Pnma BaCu2S2(100) on Fd-3m La2Zr2O7(110); r2SCAN+rVV10 with HSE06 band edges; VBO (BaCu2S2 relative to La2Zr2O7) 3.18 eV; CBO (BaCu2S2 relative to La2Zr2O7) -0.332 eV